DFT results

WTiSSe3 (C2/m) by rev-vdW-DF2 → density of states within about 0.4 eV of the Fermi level 0.614 states/eV per atom
tetragonal Ta8Ru3Zn (P4/mmm), under 8 GPa by LDA → density of states within about 0.4 eV of the Fermi level 0.729 states/eV per atom
pyrochlore Y2V2O7, under 3 GPa by r2SCAN (remark: doubtful) → density of states within about 0.4 eV of the Fermi level 0.235 states/eV per atom
monoclinic Au8InSn2 (C2/m), -2.25% biaxial strain parallel to (001), zero out-of-plane strain by HISS → density of states within about 0.4 eV of the Fermi level 0.238 states/eV per atom
half-Heusler DyNiSb by PBEsol → density of states within about 0.4 eV of the Fermi level 2.021 states/eV per atom, spin polarisation near the Fermi level -90.87 %, largest spin moment on one atom 4.741 μB
monoclinic AgGe2Te3 (C2/m), ordered Immm structure by PBEsol → density of states within about 0.4 eV of the Fermi level 0.403 states/eV per atom
monoclinic NbPtAg3Pd (Pm), ordered Pm structure by LDA → density of states within about 0.4 eV of the Fermi level 0.663 states/eV per atom
trigonal Sn2V2SSe7 (P3m1), lattice parameters set to Ti2V2SSe7 values by r²SCAN+D3(BJ) → density of states within about 0.4 eV of the Fermi level 0.405 states/eV per atom, spin polarisation near the Fermi level 10.56 %, largest spin moment on one atom 1.202 μB
tetragonal Pt2PdFe9 (P4/mmm), uniaxially strained by -1.5% along [001] by TM → density of states within about 0.4 eV of the Fermi level 1.010 states/eV per atom, spin polarisation near the Fermi level -55.25 %, largest spin moment on one atom 2.708 μB
tetragonal Ta6ON5 (I4/mmm) by PBEsol+SOC → density of states within about 0.4 eV of the Fermi level 0.513 states/eV per atom
trigonal W5MoN6 (P3m1), biaxially strained by +2% in the (0001) plane by r²SCAN+SOC → density of states within about 0.4 eV of the Fermi level 0.664 states/eV per atom
cubic VMnFeMg (F-43m) by PBEsol (remark: doubtful) → density of states within about 0.4 eV of the Fermi level 0.874 states/eV per atom, spin polarisation near the Fermi level -62.39 %, largest spin moment on one atom 1.870 μB
SrPd4O8 (R-3m) by r2SCAN → density of states within about 0.4 eV of the Fermi level 0.777 states/eV per atom
monoclinic Sn2Sb2O7 (C2/m) by r2SCAN → density of states within about 0.4 eV of the Fermi level 0.167 states/eV per atom
PtPd15 (P-6m2), on the lattice of PtAu15 by PBEsol+SOC → density of states within about 0.4 eV of the Fermi level 2.136 states/eV per atom
orthorhombic MnFe4Pt3Ni4 (Pmmm) by WC → density of states within about 0.4 eV of the Fermi level 0.919 states/eV per atom, spin polarisation near the Fermi level -43.48 %, largest spin moment on one atom 3.361 μB
Sn5Pb4Si3 (P3m1) by optB88-vdW → density of states within about 0.4 eV of the Fermi level 0.230 states/eV per atom
La5Nb2O12 (C2/m), +0.75% uniaxial strain along [100] by PBEsol → density of states within about 0.4 eV of the Fermi level 0.104 states/eV per atom, energy relative to the unstrained cell 0.418 meV/atom, uniaxial stress, positive in tension 1.244 GPa
rhombohedral UMo6S8 (R-3), +3% biaxial strain parallel to (10-10), zero out-of-plane strain by PBEsol → density of states within about 0.4 eV of the Fermi level 0.602 states/eV per atom, spin polarisation near the Fermi level 65.17 %, energy relative to the unstrained cell 25.70 meV/atom, mean in-plane stress, positive in tension 7.247 GPa
tetragonal Sc6CuAuAl4 (I4/mmm) by PBEsol → density of states within about 0.4 eV of the Fermi level 0.711 states/eV per atom, shear modulus (Hill average) 41.50 GPa, Young's modulus (Hill average) 107.7 GPa, elastic constant C11 172.7 GPa, elastic constant C12 21.39 GPa, elastic constant C13 77.33 GPa
triclinic Sb6SeS5 (P1), under 1 GPa by LDA → density of states within about 0.4 eV of the Fermi level 0.154 states/eV per atom
CrPd5Te (P4/mmm) by PBEsol → density of states within about 0.4 eV of the Fermi level 0.790 states/eV per atom, largest spin moment on one atom 3.211 μB
tetragonal MnH2 (I4/mmm), under 5 GPa by rVV10 (remark: not the ground state) → density of states within about 0.4 eV of the Fermi level 0.683 states/eV per atom, largest spin moment on one atom 1.951 μB, magnetocrystalline anisotropy (positive for an easy axis) -0.238 meV/atom, magnetocrystalline anisotropy per volume (positive for an easy axis) -6.493 MJ/m³, orbital moment of the most magnetic element 0.018 μB
Ba3FeSn2O9 (P-3m1), -0.8% uniaxial strain along [11-20] by PBEsol → density of states within about 0.4 eV of the Fermi level 0.172 states/eV per atom, spin polarisation near the Fermi level 5.99 %, largest spin moment on one atom 3.160 μB, energy relative to the unstrained cell 0.593 meV/atom, uniaxial stress, positive in tension -1.610 GPa
trigonal Hf3Ti2Se9Te (P3m1), under 4.5 GPa by LDA → density of states within about 0.4 eV of the Fermi level 0.302 states/eV per atom
Hf3ZrC2S2 (P-3m1) by r2SCAN → density of states within about 0.4 eV of the Fermi level 0.201 states/eV per atom, energy relative to the P3m1 order -0.034 meV/atom
trigonal AuAg5Sn6 (P-3m1), lattice parameters set to AuCu5Sn6 values by LDA → density of states within about 0.4 eV of the Fermi level 0.289 states/eV per atom
orthorhombic Pd5Bi (Cmme), uniaxially strained by +0.75% along [100] by r²SCAN-L → density of states within about 0.4 eV of the Fermi level 0.757 states/eV per atom
monoclinic NiPtTe10 (C2/m), biaxially strained by -2% in the (001) plane by r2SCAN → density of states within about 0.4 eV of the Fermi level 0.368 states/eV per atom, energy relative to the unstrained cell 6.801 meV/atom, mean in-plane stress, positive in tension -1.931 GPa
hexagonal ZrCo6Ge4Si2 (P-6m2), +3% biaxial strain parallel to (0001), zero out-of-plane strain by SCAN → density of states within about 0.4 eV of the Fermi level 0.548 states/eV per atom
cubic Rh2AgGe (Fm-3m) by optB88-vdW → density of states within about 0.4 eV of the Fermi level 0.507 states/eV per atom
tetragonal YFeZn5 (P4/mmm) by PBEsol (remark: not the ground state) → density of states within about 0.4 eV of the Fermi level 0.790 states/eV per atom, highest zone-centre vibration of the computed cell 262.8 cm⁻¹, largest spin moment on one atom 1.885 μB